Q: What does LAK on r2SCAN geometries give for an O atom (bonded to 2 In, 1 Ga and 1 Zn at 1.84 to 2.30 Å) in amorphous InGaZnO4 of low density (5.24 g/cm³) (defect-free, quenched sample 6) (remark: such values missed their lab check; a learned potential made the glass)?
A: The ¹⁷O C_Q is -2.68 MHz.

Task: estimate the r2SCAN+rVV10 result for the reaction Cl* + AlMe2* → AlMe2Cl (ligand's removal by a reducing agent's fragment; following AlMe2Cl → AlMe2* + Cl*; the grafted Al is bonded to three Mo of the surface) on clean Mo(110) (1.12 nm² supercell).
Answer: lower bound on ν_imag at the transition state 31 cm⁻¹

Q: What does HSE06 hybrid DFT give for the arsenic-boron pair (As_N–B_Ga) in α-GaN (lowest-energy configuration for each charge state) (remark: not checked against measurements)?
A: The (+/0) charge transition level above the VBM is 0.65 eV, the pressure coefficient of the energy separation from the VBM up to the (+1/0) level is -4 meV/GPa and the pressure coefficient of the depth of the (+1/0) charge transition level below the conduction band edge is 42 meV/GPa.

Q: What does r2SCAN on HSE06 geometries give for the carbon-carbon pair (C_N–C_Si) in beta-Si3N4 (charge +2, spin 1/2, on the N site with 3 Si at a mean 1.73 Å, about Cs symmetry, nucleus: C with 2 N at 1.36 Å and 1 C at 1.47 Å, part of the defect, 1.47 Å from the atom with the most spin)?
A: The local spin population from Voronoi analysis is -0.006 electrons.

Q: What does rev-vdW-DF2 give for an atom of oxygen bound to the silicon-terminated (111) face of CoSi2 already covered with 5.4 SiCl units per square nanometer (supercell area of 1.12 nm²)?
A: The d_min(O–Si), adsorbate O to surface Si is 1.61 Å and the d_min(O–Co), adsorbate O to surface Co is 2.01 Å.

Task: estimate the HSE06 (partly with r2SCAN force constants) + T-matrix and Boltzmann transport result for a hydrogen-on-oxygen substitution in monoclinic ZrO2 [No. 14] (threefold-coordinated O site, +1 charge state, free-carrier scattering neglected, directionally averaged) (remark: the same calculation in r2SCAN missed its lab check on dopants that give free carriers; the defect's scattering is probably a little low; the host's anharmonic force constants fit less well than usual).
Answer: defect density threshold for 10% suppression of κ_ph at T = 300 K 2.4e+20 cm^-3

Task: estimate the rev-vdW-DF2 result for the (211) surface plane of WSi2 [No. 139] (outer planes as cut: Si/W/Si/Si at depths of 0.0/0.5/1.0/1.4 Å, axes: 3.2 × 3.2 × 7.9 Å) (remark: not checked against measurements).
Answer: E_vac − E_F 4.78 eV
In the lab, WSi2 (I4/mmm) shows a work function of 4.62 eV.

Q: What does r2SCAN+rVV10 give for Te-doped polar orthorhombic Hf0.5Zr0.5O2 (Pca2₁) with Te on 3.12% of cation sites (zero external stress, one Zr16Hf15TeO64 SQS supercell, one domain, index 1 for the long axis and 3 for the polar axis, pointing along P relative to fluorite) (remark: not checked against measurements)?
A: The piezoelectric strain coefficient d33 is -2.0 pm/V, the piezoelectric strain coefficient d31 is -2.7 pm/V, the piezoelectric strain coefficient d32 is -2.2 pm/V, the piezoelectric strain coefficient d15 is -2.7 pm/V, the piezoelectric strain coefficient d24 is 7.3 pm/V and the d33,f of a substrate-clamped film along the c axis is -3.52 pm/V.

Task: estimate the r2SCAN meta-GGA result for an O atom (bonded to 1 In, 1 Ga and 1 Zn; 3.01 Å from the defect) at an O vacancy holding two H (charge 0; as two H on metals; the missing O was bonded to 1 In and 2 Zn; nearest metals Zn at 2.2 Å, In at 2.2 Å, Zn at 2.4 Å, In at 2.9 Å and Zn at 3.2 Å) in a-In–Ga–Zn–O with cation ratio In:Ga:Zn = 2:1:3 (remark: such values missed their lab check; a learned potential made the glass).
Answer: ¹⁷O C_Q 4.98 MHz and quadrupolar asymmetry 0.62

Q: What does r2SCAN+rVV10 give for polar orthorhombic (Pca21) Hf0.5Zr0.5O2 with Ti on 6.25% of the cation sites ((001) film at +3% biaxial strain, one quasi-random Hf15Zr15Ti2O64 cell)?
A: The volume per cation is 34.76 Å³, the d_polar, anion average, referenced to fluorite sites is 0.218 Å and the average in-plane stress (positive = tensile, negative = compressive) is 9.8 GPa.

Q: What does r2SCAN+rVV10 give for a self-supporting (112)-cut sheet of tetragonal anatase (I41/amd) TiO2 made up of 6 layers of cations (exchange of one O for 2 Cl on both faces, 1 per face per 29 Å² cell) (remark: not checked against measurements)?
A: The average nearest-neighbour bond length in cation plane 1 counted inwards from the surface (mean of upper and lower faces) is 1.989 Å, the average nearest-neighbour bond length in cation plane 2 counted inwards from the surface (mean of upper and lower faces) is 1.942 Å and the average nearest-neighbour bond length in cation plane 3 counted inwards from the surface (mean of upper and lower faces) is 1.944 Å.

Q: What does TASK give for an O vacancy near the nitrided SiO2/4H-SiC interface (polar faces) (2.3 Å inside amorphous SiO2 from interface 2 between nitrided SiO2 and the (000-1) C face of 4H-SiC, 2-fold Si-coordinated site) (remark: one site in one model; not converged with the cell's size; the same calculation in HSE06 missed its lab check)?
A: The E_t − E_v (+2/0), 4H-SiC is 0.55 eV.